formula, space group, case, functional, energy of formation for net charge +1 with the electron chemical potential at the VBM [eV], energy of formation for net charge 0 with the electron chemical potential at the VBM [eV], energy of formation for net charge -1 with the electron chemical potential at the VBM [eV]
MgCdO2, No. 8, "point defect Li_Mg, Wyckoff position 2a at (0, 0, 0), chemical potentials most favourable to the defect", r²SCAN with HSE06 band edges, 1.55, 1.57, 2.45